crystal, case, functional, remark, "ΔG_ads (harmonic approximation, 200 °C, 10 Pa) [eV]", "ΔG_ads (harmonic approximation, 300 °C, 10 Pa) [eV]", "ΔG_ads (harmonic approximation, 400 °C, 10 Pa) [eV]"
c-C(CH2CH3)CH2CH2CH2CH/Rh(211), -, r²SCAN+rVV10//rev-vdW-DF2, the same calculation in rev-vdW-DF2 missed its lab check on binding energies; the slab's lower magnetic state isn't used, -1.07, -0.80, -0.52
Al(hfac)Cl2 adsorbed on Al-terminated θ-CuAl2(001), hfac: hexafluoroacetylacetonate, RPBE//rev-vdW-DF2, the same calculation in rev-vdW-DF2 missed its lab check on binding energies, 0.69, 1.00, 1.30
Si3H8 adsorbed on Si-terminated ZrSi2(021) (axes c < a < b), -, optB88-vdW//rev-vdW-DF2, "the same calculation in rev-vdW-DF2 missed its lab check on binding energies; a pose with a barely broken bond is lower; some starts fell apart, so it may be short-lived", 0.53, 0.80, 1.08
Al(N(CH3)2)2(CH3) adsorbed on Al-terminated γ-TiAl(110), -, r²SCAN+rVV10//rev-vdW-DF2, the same calculation in rev-vdW-DF2 missed its lab check on binding energies; the slab's lower magnetic state isn't used, -1.21, -0.87, -0.54
CH3CH2CH3 adsorbed on N-terminated ε-TaN(10-11), -, rev-vdW-DF2, this method missed its lab check on binding energies, 0.47, 0.70, 0.93
AlF3 adsorbed on the Al-terminated RuAl(100) surface, -, rev-vdW-DF2, this method missed its lab check on binding energies, -1.41, -1.15, -0.89
c-CH2CH2CH2CH2CH2/Mo(110), -, rev-vdW-DF2, this method missed its lab check on binding energies, 0.57, 0.81, 1.04
HCOOH/Ir(211) adsorption system, -, r²SCAN+rVV10//rev-vdW-DF2, the same calculation in rev-vdW-DF2 missed its lab check on binding energies, -0.13, 0.11, 0.36
H2 adsorbed on Si-terminated tetragonal WSi2(112), -, optB88-vdW//rev-vdW-DF2, the same calculation in rev-vdW-DF2 missed its lab check on binding energies, 0.60, 0.73, 0.85
Ru(10-11) surface with adsorbed Ru(acac)3, acac: acetylacetonate, optB88-vdW//rev-vdW-DF2, "the same calculation in rev-vdW-DF2 missed its lab check on binding energies; close to its periodic image, so may depend on the cell's size", -3.51, -3.09, -2.68
cyclic surface species cyclo[CH2CH2CH2CHCH] on the mixed cobalt/silicon-terminated CoSi2(110) face, -, rev-vdW-DF2, this method missed its lab check on binding energies, 0.00, 0.29, 0.56
N2O/W(110) adsorption system, -, r²SCAN+rVV10//rev-vdW-DF2, "the same calculation in rev-vdW-DF2 missed its lab check on binding energies; some starts fell apart, so it may be short-lived", 0.31, 0.53, 0.74
C2H6 adsorbed on CoSi(100) exposing both Co and Si atoms, -, optB88-vdW//rev-vdW-DF2, the same calculation in rev-vdW-DF2 missed its lab check on binding energies, 0.62, 0.82, 1.02
PH3 adsorbed on Al/Rh-terminated RhAl(110), -, RPBE//rev-vdW-DF2, the same calculation in rev-vdW-DF2 missed its lab check on binding energies, 0.08, 0.30, 0.53
OCHNCO/Cu(111) adsorption system, -, optB88-vdW//rev-vdW-DF2, the same calculation in rev-vdW-DF2 missed its lab check on binding energies, 0.46, 0.74, 1.02
Nb(CH3O)5 adsorbed on the Si-terminated NbSi2(10-12) surface, -, r²SCAN+rVV10//rev-vdW-DF2, the same calculation in rev-vdW-DF2 missed its lab check on binding energies, -1.01, -0.63, -0.26
Al(CH3CH(CH2)CH3)Cl2 adsorbate on Al3Ti(110) with Al termination, -, optB88-vdW//rev-vdW-DF2, the same calculation in rev-vdW-DF2 missed its lab check on binding energies, -0.55, -0.27, 0.00
MoOCl3 adsorbed on the Si-terminated Mo3Si(110) surface, -, optB88-vdW//rev-vdW-DF2, the same calculation in rev-vdW-DF2 missed its lab check on binding energies, -1.59, -1.27, -0.95
adsorbed cyclo[C(CH2CH3)(SiH3)CHCHCHCH] on the Si-terminated IrSi(011) surface (axes b < a < c), -, optB88-vdW//rev-vdW-DF2, the same calculation in rev-vdW-DF2 missed its lab check on binding energies, -0.19, 0.11, 0.42
C2H2/Co(0001) adsorption system, -, r²SCAN+rVV10//rev-vdW-DF2, the same calculation in rev-vdW-DF2 missed its lab check on binding energies, -1.89, -1.63, -1.38
ring fragment cyclo[CH2CH2CH2CHCH] adsorbed on the Si-terminated NiSi2(111) facet, -, r²SCAN+rVV10//rev-vdW-DF2, the same calculation in rev-vdW-DF2 missed its lab check on binding energies, 0.03, 0.31, 0.60
Hdmap adsorbed on Ni/Si-terminated NiSi(010) (axes b < a < c), Hdmap: 1-dimethylamino-2-propanol, r²SCAN+rVV10//rev-vdW-DF2, the same calculation in rev-vdW-DF2 missed its lab check on binding energies, -0.22, 0.08, 0.37
Al(CH3CH(CH2)CH3)3 adsorbed on Al/Ir-terminated IrAl(110), -, rev-vdW-DF2, this method missed its lab check on binding energies, -0.38, -0.07, 0.25
SiH2(CH3)2/Ni(111) adsorption system, -, rev-vdW-DF2, "this method missed its lab check on binding energies; some starts fell apart, so it may be short-lived", 0.76, 0.97, 1.18
"HBr–TiSi2(131) adsorption system (Strukturbericht C54 substrate, Si/Ti termination, Miller indices in the a < b < c setting)", -, rev-vdW-DF2, "this method missed its lab check on binding energies; some starts fell apart, so it may be short-lived", 0.80, 1.01, 1.22
Al(CH3)ClF adsorbed on the Al-terminated Al3Ta(110) surface, -, optB88-vdW//rev-vdW-DF2, the same calculation in rev-vdW-DF2 missed its lab check on binding energies, -0.71, -0.44, -0.18
MoOI2 adsorbed on Si-terminated Mo5Si3(110), -, rev-vdW-DF2, this method missed its lab check on binding energies, -3.25, -2.93, -2.61
cyclo[CH2CH2CH2CHCH] adsorbed on Ru/Si-terminated CsCl-type RuSi(110), -, r²SCAN+rVV10//rev-vdW-DF2, the same calculation in rev-vdW-DF2 missed its lab check on binding energies, 0.17, 0.44, 0.71
"SiH3F* on the Si-terminated RhSi(011) surface (MnP structure type, axes b < a < c)", -, rev-vdW-DF2, "this method missed its lab check on binding energies; some starts fell apart, so it may be short-lived", 0.52, 0.77, 1.02
adsorbed Si3H8 on Sc–Si-terminated ScSi(010) (lattice constants ordered c < a < b), -, r²SCAN+rVV10//rev-vdW-DF2, "the same calculation in rev-vdW-DF2 missed its lab check on binding energies; some starts fell apart, so it may be short-lived", -0.92, -0.60, -0.28
AlCpI2 adsorbed on Al/Co-terminated CoAl(110), -, rev-vdW-DF2, "this method missed its lab check on binding energies; a bond is so stretched that an adsorbate may be little more than its pieces; close to its periodic image, so may depend on the cell's size", -2.68, -2.36, -2.04
AlCp adsorbed on Al/Ni-terminated NiAl(110), -, r²SCAN+rVV10//rev-vdW-DF2, the same calculation in rev-vdW-DF2 missed its lab check on binding energies, -1.62, -1.38, -1.14